[hybrid DFT (HSE06)] SrGaAlS4 (space group P4/nbm): lattice constant a = 7.491 Å, length of lattice vector c = 5.957 Å, calculated density = 3.105 g/cm3, mean nearest-neighbour distance = 2.388 Å, closest atom–atom distance = 2.251 Å